Simulation summary

We ran r2SCAN+rVV10 and r2SCAN on gold(II) sulfate (AuSO4) (Pbca, no. 61) and found that its frequency of the strongest IR mode is 991 cm^-1, its infrared intensity IIR of the strongest IR-active phonon is 1039 km/mol, its total IR intensity is 4183 km/mol and its maximum polar LO phonon wavenumber is 1330 cm^-1. We ran DFT-r2SCAN on NaAg(NO2)2 (Fdd2) and found that its frequency of the strongest IR mode is 1248 cm^-1, its infrared intensity IIR of the strongest IR-active phonon is 1290 km/mol, its total IR intensity is 2704 km/mol and its maximum polar LO phonon wavenumber is 1380 cm^-1. When Pb2O3 (P21/c) is calculated with DFT-r2SCAN, the frequency of the strongest IR mode is 192 cm^-1, the infrared intensity IIR of the strongest IR-active phonon is 594 km/mol, the total IR intensity is 4382 km/mol and the maximum polar LO phonon wavenumber is 541 cm^-1. We ran DFT-r2SCAN on LiPrO2 (P21/c) and found that its frequency of the strongest IR mode is 266 cm^-1, its infrared intensity IIR of the strongest IR-active phonon is 626 km/mol, its total IR intensity is 3027 km/mol and its maximum polar LO phonon wavenumber is 667 cm^-1. When MnP4O11 (P21/c, no. 14) is calculated with r2SCAN+U and HSE06, the frequency of the strongest IR mode is 922 cm^-1, the infrared intensity IIR of the strongest IR-active phonon is 2036 km/mol, the total IR intensity is 11717 km/mol and the maximum polar LO phonon wavenumber is 1406 cm^-1. When Ca2Ti2O5Se2 (C2/m) is calculated with DFT-r2SCAN, the frequency of the strongest IR mode is 930 cm^-1, the infrared intensity IIR of the strongest IR-active phonon is 3910 km/mol, the total IR intensity is 17813 km/mol and the maximum polar LO phonon wavenumber is 1042 cm^-1. We ran DFT-r2SCAN on PdPbF4 (I4/mcm, no. 140) and found that its frequency of the strongest IR mode is 456 cm^-1, its infrared intensity IIR of the strongest IR-active phonon is 555 km/mol, its total IR intensity is 1614 km/mol and its maximum polar LO phonon wavenumber is 543 cm^-1. When ZrCa6Se8 (Fm-3m, no. 225) is calculated with r2SCAN+rVV10 and r2SCAN, the frequency of the strongest IR mode is 196 cm^-1, the infrared intensity IIR of the strongest IR-active phonon is 3399 km/mol, the total IR intensity is 4893 km/mol and the maximum polar LO phonon wavenumber is 269 cm^-1. When K2IrF6 (P-3m1) is calculated with r2SCAN and HSE06, the frequency of the strongest IR mode is 558 cm^-1, the infrared intensity IIR of the strongest IR-active phonon is 762 km/mol, the total IR intensity is 1508 km/mol and the maximum polar LO phonon wavenumber is 616 cm^-1. When stannite silver zinc tin sulfide is calculated with DFT-r2SCAN, the frequency of the strongest IR mode is 321 cm^-1, the infrared intensity IIR of the strongest IR-active phonon is 616 km/mol, the total IR intensity is 1911 km/mol and the maximum polar LO phonon wavenumber is 354 cm^-1. We ran DFT-r2SCAN on Cs2Al2O(PO4)2 (P-1) and found that its frequency of the strongest IR mode is 1008 cm^-1, its infrared intensity IIR of the strongest IR-active phonon is 1954 km/mol, its total IR intensity is 8906 km/mol and its maximum polar LO phonon wavenumber is 1239 cm^-1. We ran r2SCAN+rVV10 and r2SCAN on Zn(HSeO3)2·2H2O (P21/c, no. 14) and found that its frequency of the strongest IR mode is 3144 cm^-1, its infrared intensity IIR of the strongest IR-active phonon is 3917 km/mol, its total IR intensity is 17260 km/mol and its maximum polar LO phonon wavenumber is 3555 cm^-1. When NiTi3Sn2(PO4)6 (R3) is calculated with r2SCAN+U and HSE06, the frequency of the strongest IR mode is 982 cm^-1, the infrared intensity IIR of the strongest IR-active phonon is 6420 km/mol, the total IR intensity is 48501 km/mol and the maximum polar LO phonon wavenumber is 1258 cm^-1. When trirutile WV2O6 is calculated with PBEsol+U, the frequency of the strongest IR mode is 551 cm^-1, the infrared intensity IIR of the strongest IR-active phonon is 5591 km/mol, the total IR intensity is 14832 km/mol and the maximum polar LO phonon wavenumber is 752 cm^-1. We ran r2SCAN+U and HSE06 on MnO(SeO4) (C2/c) and found that its frequency of the strongest IR mode is 517 cm^-1, its infrared intensity IIR of the strongest IR-active phonon is 4623 km/mol, its total IR intensity is 10659 km/mol and its maximum polar LO phonon wavenumber is 907 cm^-1. We ran r2SCAN+rVV10 and r2SCAN on ZnIn2Te2S2 (P1) and found that its frequency of the strongest IR mode is 285 cm^-1, its infrared intensity IIR of the strongest IR-active phonon is 473 km/mol, its total IR intensity is 1857 km/mol and its maximum polar LO phonon wavenumber is 327 cm^-1.